Task: estimate the r²SCAN result for InTlF₆ in P3̄1c.
Answer: electron band mass 0.50 m_e